First-principles data

Calculations on amorphous La59Ti28Al8Hf5 oxide with r2SCAN+rVV10 (remark: a learned potential made the glass) yield an electronic dielectric constant of 4.37 and an ε(0) of 23.8.
With r2SCAN+rVV10, we obtain for amorphous 80.2SiO2·19.8Al2O3 (remark: a learned potential made the glass) a harmonic heat capacity at 100 K of 0.264 J/g·K, a harmonic heat capacity at 150 K of 0.420 J/g·K, a harmonic heat capacity at 200 K of 0.552 J/g·K, a harmonic heat capacity at 250 K of 0.662 J/g·K, a harmonic heat capacity at 300 K of 0.753 J/g·K and a harmonic heat capacity at 400 K of 0.891 J/g·K.